DFT results

When BaCuCoF<sub>6</sub> (space group C2) is calculated with GGA-PBEsol, the maximum spin magnetic moment on a single atom is 2.750 μB.
When ZrTi<sub>3</sub>Fe<sub>4</sub>H<sub>4</sub> (space group Fmm2) is calculated with PBEsol+DMFT, the calculated band-gap energy is 0.00 eV.
When the Ta<sub>3</sub>W<sub>2</sub>Mo<sub>2</sub>(010) surface (space group P-1) (6.0 Å thin film) is calculated with HSE, the D(E) averaged from about 0.2 eV below to about 0.2 eV above E<sub>F</sub> is 0.895 states/eV per atom.
When ZrNbB<sub>2</sub> (space group Amm2) is calculated with GGA-PBEsol, the D(E) averaged from about 0.4 eV below to about 0.4 eV above E<sub>F</sub> is 0.440 states/eV per atom.
When In<sub>2</sub>Ga<sub>3</sub>P<sub>4</sub>As (space group Imm2) is calculated with HSE, the calculated band-gap energy is 1.77 eV.
When Nb<sub>2</sub>ZnAl<sub>3</sub> (space group P6<sub>3</sub>/mmc) is calculated with DFT-LDA, the D(E) averaged from about 0.4 eV below to about 0.4 eV above E<sub>F</sub> is 0.396 states/eV per atom.
We ran PBEsol+DMFT on a neutral Se vacancy (3-fold site) in Cr4SbSe8 (space group R-3m) (26-atom cell) and found that its largest long-lived d-shell local moment in the paramagnetic state is 3.466 μB and its max. instantaneous d moment is 3.664 μB.
When Ga12Al6O2N13As3 (space group P3) (far pair) is calculated with AM05, the D(E) averaged from about 0.4 eV below to about 0.4 eV above E<sub>F</sub> is 0.100 states/eV per atom.
When a neutral missing scandium atom (VSc) in ScGaAl<sub>2</sub>N<sub>4</sub> (space group Cmmm) (32-site supercell) is calculated with r²SCAN, the net spin magnetization integrated over the cell is 2.959 μB and the maximum spin magnetic moment on a single atom is 0.327 μB.
When Bi substituting for Nb in Nb2C (space group P-3m1) (1 in 18) is calculated with BLYP, the D(E) averaged from about 0.4 eV below to about 0.4 eV above E<sub>F</sub> is 0.457 states/eV per atom.
We ran PET-MAD-S 1.6 (machine-learned potential) on the Mg<sub>4</sub>CuZn(100) surface (space group I422) (6.5 Å thin film) and found that its specific surface energy is 1.09 J/m^2.
We ran DFT-LDA on Sn<sub>3</sub>S<sub>4</sub>Se<sub>2</sub> (space group P3m1) and found that its shear modulus (VRH average) is 22.25 GPa, its VRH Young's modulus is 55.86 GPa, its elastic tensor component C<sub>11</sub> is 124.6 GPa and its elastic tensor component C<sub>12</sub> is 35.94 GPa.